{"compound": "gaseous ZrH3", "system": "name: zirconium trihydride", "method": "binary-encounter-Bethe (BEB) theory on Hartree-Fock orbitals with an ωB97M-V threshold", "remark": "not checked against measurements; Hartree-Fock's electronic state may differ from DFT's", "total electron-impact ionization cross section at 50 eV [Å²]": 6.77, "total electron-impact ionization cross section at 70 eV [Å²]": 6.72, "total electron-impact ionization cross section at 100 eV [Å²]": 6.25, "total electron-impact ionization cross section at 200 eV [Å²]": 4.68, "total electron-impact ionization cross section at 500 eV [Å²]": 2.65, "total electron-impact ionization cross section at 1000 eV [Å²]": 1.58}
{"compound": "the intermediate in the aqueous cleavage of the Ga-P bond of Ga(OH)2(H2O)-PH2 (a cluster model of GaP) by OH⁻", "system": "2 further explicit waters, etchant at 1 mol/L, hydrolysis; at this point: with the bond broken and no new group other than water on the metal", "method": "B3LYP-D4/C-PCM", "Ga-P distance (bond to the leaving group) [Å]": 4.013}
{"compound": "Ru", "space_group": "P63/mmc", "system": "free-standing 1.07 nm thick (0001) film, 5 atomic layers, with 7.9 N atoms/nm² adsorbed in an ordered layer on the top face, 300 K, current along [11-20]", "method": "r2SCAN meta-GGA", "remark": "not checked against measurements", "ballistic conductance per width [G₀/nm]": 16.9, "ballistic conductance per cross-sectional area [×10¹⁵ S/m²]": 1.23, "ratio to the bulk's ballistic conductance per area": 0.841, "ratio to the bulk's conductivity (at the same constant relaxation time)": 0.563, "ratio to the clean film's ballistic conductance (along the same crystal direction)": 0.694}
{"compound": "MoF6* → MoF5* + F* on Mo(321) precovered with 10.8 H/nm²", "system": "slab cell with a surface area of 1.11 nm²", "method": "harmonic transition-state theory on r2SCAN+rVV10//rev-vdW-DF2", "remark": "the same calculation in rev-vdW-DF2 missed its lab check on clean surfaces' barriers; an adsorbed state may be short-lived; a ligand has nearly left the adsorbed molecule; may be too fast, as any rise to the separated fragments isn't counted; further bonds break past the saddle", "log10 of the forward rate constant in s⁻¹ (200 °C)": 12.4, "log10 of the forward rate constant in s⁻¹ (300 °C)": 12.4, "log10 of the forward rate constant in s⁻¹ (400 °C)": 12.4}
{"compound": "melt-quenched amorphous InGaZnO4 (quench rate 270 K/ps)", "system": "O atom (bonded to 2 In and 1 Ga; 3.14 Å from the defect) at an O vacancy (charge +2; the missing O was bonded to 1 In, 1 Ga and 1 Zn; nearest metals Zn at 2.1 Å, In at 2.5 Å, Ga at 3.0 Å, Ga at 3.1 Å and Ga at 3.5 Å)", "method": "HSE06 on r2SCAN geometries", "remark": "such values missed their lab check; a learned potential made the glass", "quadrupole coupling C_Q of ¹⁷O [MHz]": 4.84}
{"compound": "cleavage of the RuO–H bond in gas-phase Ru(O)H", "method": "B2GP-PLYP-D3(BJ)//ωB97X-D3(BJ)", "remark": "not checked against measurements", "bond dissociation energy at 0 K [eV]": 2.68}
{"compound": "ScNiGa2", "space_group": "Cmcm", "system": "r2SCAN structure, axes a < c < b", "method": "r2SCAN + Boltzmann transport with a constant relaxation time", "remark": "this method missed its lab check on Hall coefficients for a constant mean free path", "ordinary weak-field Hall coefficient at 295 K (negative if electron-like) (field along a) [×10⁻¹⁰ m³/C]": 0.510, "ordinary weak-field Hall coefficient at 295 K (negative if electron-like) (field along b) [×10⁻¹⁰ m³/C]": 4.94, "ordinary weak-field Hall coefficient at 295 K (negative if electron-like) (field along c) [×10⁻¹⁰ m³/C]": 3.47, "ordinary weak-field Hall coefficient at 295 K (negative if electron-like) (averaged over directions) [×10⁻¹⁰ m³/C]": 2.97}
{"compound": "Ge(110) slab with H atoms on the remaining surface sites", "system": "gain peak (mostly the Ge-H stretch of GeH bonded to three Ge) in the infrared difference spectrum (after less before, reacting groups only, field normal to the surface, 20 cm-1 line width) of the step PH3(g) → PH2* + H* (at two bonded surface atoms (bare Ge and bare Ge)), 1.4 nm² per periodic cell", "method": "r2SCAN+rVV10", "remark": "the product may have lower forms", "harmonic wavenumber [cm-1]": 2047}
{"compound": "Cu", "space_group": "Fm-3m, cubic", "system": "B_i-H_i defect pair, supercell size: 108 sites", "method": "r2SCAN meta-GGA", "B-H distance (in the most stable configuration found) [Å]": 4.37}
{"compound": "hydroxylated m-ZrO2(-111) with 4.5 bridging OH/nm²", "system": "reaction O-H* + Ru(tmm)(CO)3 → O-Ru(CO)3(tmm·H)* (Ru(tmm)(CO)3 = tricarbonyl(trimethylenemethane)ruthenium) at a full inhibitor layer of bis(dimethylamino)dimethylsilane (bound by SiMe2(NMe2)2 + H* → SiC4H12N* + C2H7N; 2.3 per nm²), less one molecule per cell,, A = 1.33 nm², P = 10 Pa", "method": "transition-state theory on r2SCAN+rVV10", "remark": "not checked against measurements; the product can fall back, so it assumes a further step that takes 1 s; with estimated vibrations", "log10 of the net rate per site in s⁻¹, ignoring competing reactions (150 °C)": -10.0, "log10 of the net rate per site in s⁻¹, ignoring competing reactions (250 °C)": -10.7, "log10 of the net rate per site in s⁻¹, ignoring competing reactions (350 °C)": -11.1}
{"compound": "the gas-phase dissociative ionization e⁻ + In(SH)3 → In(SH)2⁺ + SH + 2 e⁻", "method": "B2GP-PLYP-D3(BJ)//ωB97X-D3(BJ)", "remark": "not checked against measurements", "thermochemical threshold energy at 0 K [eV]": 10.16}
{"compound": "amorphous In-Zn oxide (In:Zn = 1:1)", "system": "O atom (bonded to 2 In and 1 Zn at 2.00 to 2.14 Å), defect-free, quenched sample 4", "method": "HSE06 on r2SCAN geometries", "remark": "such values missed their lab check; a learned potential made the glass", "quadrupole coupling C_Q of ¹⁷O [MHz]": 5.04}
{"compound": "gas-phase reaction GaHF2 → GaF2 + H", "method": "ωB97M-V//PBE0-D3(BJ)", "remark": "not checked against measurements", "bond dissociation enthalpy at 298 K [kJ/mol]": 334.8, "Gibbs energy of reaction at 298 K and 1 bar [kJ/mol]": 300, "Gibbs energy of reaction at 500 K and 1 bar [kJ/mol]": 276, "Gibbs energy of reaction at 700 K and 1 bar [kJ/mol]": 252}
{"compound": "reaction C2H5* → C2H4* + H* on Al-terminated θ-CuAl2(001) precovered with 4.1 C2H5 per nm²", "system": "slab cell with a surface area of 1.46 nm²", "method": "harmonic transition-state theory on RPBE//rev-vdW-DF2", "remark": "the surface itself rearranges", "log10 of the forward rate constant in s⁻¹ (200 °C)": -1.4, "log10 of the forward rate constant in s⁻¹ (300 °C)": 1.2, "log10 of the forward rate constant in s⁻¹ (400 °C)": 2.9, "log10 of the backward rate constant in s⁻¹ (300 °C, per site at unit coverages)": 4.1}
{"compound": "t-Hf0.5Zr0.5O2 (101) slab in vacuum (P42/nmc, 5 cation layers)", "system": "indexing cell: 3.6 × 3.6 × 5.2 Å, cation order: alternating Hf/Zr planes, H2O coverage: 2 per 45 Å² cell on each face", "method": "r2SCAN+rVV10", "remark": "this method missed its lab check; it may have no barrier to the lower form; only metastable", "surface energy (mean of both faces, relative to the crystal and free H2O at 0 K) [J/m2]": 0.45, "energy change from the bare film (per H2O taken up, negative if favorable) [eV]": -1.489}
{"compound": "In-Ga-Zn oxide (amorphous, 1:1:2 metal atomic ratio)", "system": "O atom (bonded to 1 Ga and 3 Zn; 3.89 Å from the defect) at interstitial H (charge +1; as a hydroxyl; nearest metals Zn at 2.6 Å, In at 2.6 Å, In at 2.8 Å, Zn at 2.8 Å and Ga at 3.0 Å)", "method": "r2SCAN meta-GGA", "remark": "such values missed their lab check; a learned potential made the glass", "quadrupole coupling C_Q of ¹⁷O [MHz]": 1.83, "field-gradient asymmetry η": 0.70}
{"compound": "bare W(110)", "system": "NH3 adsorbed on a full inhibitor layer of acetic acid (bound by AcOH → C2H3O2* + ½ H2; 7.4 per nm²), 1.48 nm² cell", "method": "transition-state theory on r2SCAN+rVV10", "remark": "this method missed its lab check on layers' densities and losses", "Arrhenius activation energy of molecular desorption (250 °C) [eV]": 0.09, "log10 of the prefactor of molecular desorption in s⁻¹ (250 °C)": 13.4, "log10 of the rate constant of molecular desorption in s⁻¹ (150 °C)": 12.3, "log10 of the rate constant of molecular desorption in s⁻¹ (250 °C)": 12.5, "log10 of the rate constant of molecular desorption in s⁻¹ (350 °C)": 12.7, "log10 of the rate constant of molecular desorption in s⁻¹ (450 °C)": 12.7}
{"compound": "amorphous HfO2 with 6.7 OH per nm²", "system": "reaction O-H* + SiMe3(NHSiMe3) → O-SiMe3* + SiMe3(NH2) (SiMe3(NHSiMe3) = hexamethyldisilazane), 1.19 nm² cell", "method": "ωB97M-V//r2SCAN+rVV10", "remark": "not checked against measurements; one patch of a glass that a learned potential made", "reaction energy (from the separated reactants to the adsorbed products) [eV]": -1.67, "reaction energy (from the separated reactants to the separated products) [eV]": -0.64, "desorption energy of the gaseous product [eV]": 1.03}
{"compound": "amorphous SiO2 surface with OH at an areal density of 4.1 nm⁻²", "system": "Si atom (in C3H7ClSi; bonded to C and Cl, and to 2 O of the surface) of the adsorbed product of the step O-H* + O-Si(nPr)Cl2* → (O)2Si(nPr)Cl* + HCl (earlier: Si(nPr)Cl3 binds at O-H and loses Cl as HCl), adsorption density 0.69 nm⁻²", "method": "r2SCAN ΔSCF on r2SCAN+rVV10 geometries", "remark": "its lab check passed, but had no case like this; one small patch, and a learned potential made the glass; the surface is metastable, as it has a lower form; the product may have lower forms", "core-level Si 2p3/2 binding energy (from the vacuum level of the adsorbate-free surface, calibrated to one measured line) [eV]": 108.50, "core-level Si 2p3/2 binding-energy shift (relative to the substrate's own line) [eV]": -0.36, "initial-state part of the Si 2p3/2 shift (relative to the substrate's own line) [eV]": -0.20, "final-state (screening) part of the Si 2p3/2 shift (relative to the substrate's own line) [eV]": -0.16}
{"compound": "anatase TiO2", "system": "(001) film strained 50% of the way to the lattice of SrRuO3, space group I41/amd, the ideal anatase cell's axes a ≤ b, single domain at 0 K and fixed strain", "method": "DFT (PBEsol)", "remark": "the same calculation in r2SCAN+rVV10 missed its lab check", "mean static permittivity": 86.0, "static permittivity normal to the film": 28.5, "static permittivity along a": 115, "static permittivity along b": 115, "static permittivity along c": 28.5}
{"compound": "Pt3Ga", "space_group": "P4/mbm", "system": "r2SCAN structure", "method": "r2SCAN+SOC + Boltzmann transport with a constant mean free path", "remark": "not checked against measurements", "transverse orbital magnetoresistance Δρ/ρ (averaged over three axes, with field times mean free path at 100 T nm) [%]": 1.9, "transverse orbital magnetoresistance Δρ/ρ (averaged over three axes, with field times mean free path at 1000 T nm) [%]": 52, "longitudinal orbital magnetoresistance Δρ/ρ (averaged over three axes, with field times mean free path at 100 T nm) [%]": 0.79, "longitudinal orbital magnetoresistance Δρ/ρ (averaged over three axes, with field times mean free path at 1000 T nm) [%]": 18}
{"compound": "tetragonal SnO", "system": "substitutional S impurity at the O site (S(O))", "method": "r2SCAN+rVV10", "Bader charge of the S atom (defect charge 0) [e]": -1.01}
{"compound": "adsorbed MoO2Cl2 on tetragonal MoSi2(112) (Si termination, Si precoverage 16.9 nm⁻²)", "system": "slab cell with a surface area of 1.24 nm²", "method": "r2SCAN+rVV10//rev-vdW-DF2", "remark": "the same calculation in rev-vdW-DF2 missed its lab check on clean surfaces; the surface itself rearranges; the layer rearranges into a lower form than its reference; the layer has a lower arrangement that the search missed", "adsorption energy (negative if bound) [eV]": -2.72}
{"compound": "third transition state in the aqueous cleavage of the Si-O bond of Si(OH)3-OH by water", "system": "3 further explicit waters, in pure water, associative path; at this point: 2 H transfers", "method": "B3LYP-D4/C-PCM", "Si-O distance (bond to the leaving group) [Å]": 1.799, "magnitude of the imaginary frequency [cm-1]": 671}
{"compound": "gas-phase dissociative ionization e⁻ + Ta(NtBu)H2 → Ta(NtBu)H + H⁺ + 2 e⁻", "method": "ωB97M-V//ωB97X-D3(BJ)", "remark": "not checked against measurements; a ground state's spin is unsure; spin-contaminated; lacks the spin-orbit correction", "thermochemical threshold energy at 0 K [eV]": 16.82}
{"compound": "amorphous Al2O3 surface with OH at an areal density of 7.2 nm⁻²", "system": "surface O atom (bonded to 2 Al; accepting an H bond from N; 2.4 Å below the adsorbate-free surface's top heavy atom) beside reacted W(NtBu)2(NMe2)2 (turned into C12H31N4W (with H from the slab, on O)), adsorption density 0.45 nm⁻²", "method": "r2SCAN ΔSCF on r2SCAN+rVV10 geometries", "remark": "its lab check passed, but had no case like this; one small patch, and a learned potential made the glass; the surface is metastable, as it has a lower form; other products may be lower", "core-level O 1s binding energy (from the vacuum level of the adsorbate-free surface, calibrated to one measured line) [eV]": 535.36, "core-level O 1s binding-energy shift (relative to the substrate's own line) [eV]": -0.68, "initial-state part of the O 1s shift (relative to the substrate's own line) [eV]": -0.46, "final-state (screening) part of the O 1s shift (relative to the substrate's own line) [eV]": -0.22}
{"compound": "4H-SiC", "space_group": "P63mc", "system": "Zn on Si's site, 4H polytype, hexagonal (h) Si site, neutral, 2 unpaired electrons, averaged over directions", "method": "PBEsol (partly with r2SCAN force constants) + T-matrix and Boltzmann transport", "remark": "the same calculation in r2SCAN missed its lab check; leaves out scattering by the defect's spin or reorientation; rough, as it's largely extrapolated to long waves; rough, as its electronic state depends on the k-points; sensitive to a small gap between the defect's levels", "lattice thermal conductivity at 300 K (1e21 defects/cm³) [W/(m K)]": 65.5}
{"compound": "amorphous In-Ga-Zn oxide (In:Ga:Zn = 2:1:3)", "system": "Ga atom (bonded to 4 O; 2.76 Å from the defect) at an O vacancy (charge +2; the missing O was bonded to 2 In, 1 Ga and 1 Zn; nearest metals In at 2.4 Å, In at 2.5 Å, Zn at 2.6 Å, Ga at 2.8 Å and Zn at 2.9 Å)", "method": "r2SCAN meta-GGA", "remark": "such values missed their lab check; a learned potential made the glass", "quadrupole coupling C_Q of ⁷¹Ga [MHz]": 29.8, "field-gradient asymmetry η": 0.42}
{"compound": "Si(100)-(2×1), with one Cl on each dimer atom", "system": "etch step (*Si)SiCl3 + *Si-Cl → *Si-*Si + SiCl4(g), where the two that stay were already bonded before the step (SiCl4 leaving, with a neighbour's Cl; once the site has reacted with 2 HCl), 1.18 nm² cell", "method": "HSE06-D3(BJ)//r2SCAN+rVV10", "remark": "r2SCAN+rVV10 missed its lab check on barriers; includes the strain of a crowded layer", "activation barrier [eV]": 1.56, "reverse barrier (from the adsorbed products) [eV]": 0.74}
{"compound": "alpha-As2Te3", "space_group": "C2/m, monoclinic", "system": "Mg interstitial (Mg(i)), dopant-favourable growth limit, μ_Mg − μ_Mg(elemental) = -2.12 eV", "method": "r2SCAN+rVV10 with HSE06 band edges", "remark": "a lower state may be missing; the guest may have taken a host atom's site; not checked against measurements", "formation energy with Fermi level at valence band top (charge 0) [eV]": 1.85}
{"compound": "gas-phase reaction CH2CHCHO → CH2CHCO + H", "method": "a collision-limit estimate on PBE0-D3(BJ) with Lindemann falloff", "remark": "not checked against measurements", "log10 of an upper bound on the rate constant in s⁻¹ (300 °C, in 100 Pa of N2)": -14.9}
{"compound": "the reaction Ti(NH3)Cl4* → Ti(HCl)(NH2)Cl3* on N/Ti-terminated TiN(100)", "method": "r2SCAN+rVV10//rev-vdW-DF2", "remark": "the same calculation in rev-vdW-DF2 missed its lab check", "activation barrier from the adsorbed reactant [eV]": 1.57}